Simulation summary

| compound | space group | system | functional | result |
|---|---|---|---|---|
| Sr7Cu8ZnO16 | Cm | - | r²SCAN+U | magnetic moment per atom 0.00 μ_B/atom |
| Ga2GeTe | I-42d | - | GGA-PBEsol | formation enthalpy -0.16 eV atom⁻¹ |
| K4UO5 | P-1 | - | HSE | mean atomic volume 18.2 Å³ per atom |
| Zr5HfN5 | C2/m | Ni interstitial (Ni_i) | r²SCAN | Eb of one added Ni atom -1.17 eV; volume occupied by a single inserted Ni atom 9.8 Å³; M_tot(host cell + one Ni atom) − M_tot(host cell) 0.00 μ_B |